DFT results

- a single Ir adatom on Al(110): transition-state theory on RPBE (remark: the same calculation in r2SCAN+rVV10 missed its lab check on barriers; the adatom is metastable, as it's lower once it enters or rearranges the surface; the prefactor is assumed, and may be tenfold off) exchange frequency per pathway with a surface atom at 25 °C 280000 s⁻¹, exchange frequency per pathway with a surface atom at 100 °C 1e+07 s⁻¹, exchange frequency per pathway with a surface atom at 250 °C 7e+08 s⁻¹, exchange frequency per pathway with a surface atom at 400 °C 7.8e+09 s⁻¹
- a single Ir adatom on Au(100): transition-state theory on PBEsol with r²SCAN+rVV10's prefactor (remark: the same calculation in r2SCAN+rVV10 missed its lab check on barriers; the adatom is metastable, as it's lower once it enters or rearranges the surface; functionals disagree on its spin; the prefactor is assumed, and may be tenfold off) exchange frequency per pathway with a surface atom at 25 °C 8.5e+09 s⁻¹, exchange frequency per pathway with a surface atom at 100 °C 2.8e+10 s⁻¹, exchange frequency per pathway with a surface atom at 250 °C 1.1e+11 s⁻¹
- single W adatom on Mo(110) with 0.25 ML Mn substituted into the top layer: transition-state theory on PBEsol (remark: not checked against measurements; the added element's arrangement is assumed; the prefactor is assumed, and may be tenfold off) exchange frequency per pathway with a surface atom at 25 °C 2.5e-11 s⁻¹, exchange frequency per pathway with a surface atom at 100 °C 1e-06 s⁻¹, exchange frequency per pathway with a surface atom at 250 °C 0.18 s⁻¹, exchange frequency per pathway with a surface atom at 400 °C 140 s⁻¹
- isolated W adatom on Cu(110) under 1.5% biaxial tensile strain: transition-state theory on RPBE with r²SCAN+rVV10's prefactor (remark: not checked against measurements; the adatom is metastable, as it's lower once it enters or rearranges the surface; functionals disagree on its spin; the prefactor is assumed, and may be tenfold off; only a scale, as the barrier is under 3 kT) exchange frequency per pathway with a surface atom at 100 °C 1.9e+11 s⁻¹, exchange frequency per pathway with a surface atom at 250 °C 4.1e+11 s⁻¹, exchange frequency per pathway with a surface atom at 400 °C 6.3e+11 s⁻¹
- hafnium adatom on silver (100): transition-state theory on r²SCAN+rVV10 (remark: this method missed its lab check on barriers; the prefactor is assumed, and may be tenfold off) exchange frequency per pathway with a surface atom at 25 °C 1.5e+06 s⁻¹, exchange frequency per pathway with a surface atom at 100 °C 2.5e+07 s⁻¹, exchange frequency per pathway with a surface atom at 250 °C 6.4e+08 s⁻¹, exchange frequency per pathway with a surface atom at 400 °C 3.9e+09 s⁻¹
- rhodium adatom on palladium (100): transition-state theory on RPBE with PBEsol's prefactor (remark: the same calculation in r2SCAN+rVV10 missed its lab check on barriers; the slab's magnetism may be an artefact; the prefactor is assumed, and may be tenfold off) exchange frequency per pathway with a surface atom at 25 °C 140 s⁻¹, exchange frequency per pathway with a surface atom at 100 °C 17000 s⁻¹, exchange frequency per pathway with a surface atom at 250 °C 4e+06 s⁻¹, exchange frequency per pathway with a surface atom at 400 °C 8.3e+07 s⁻¹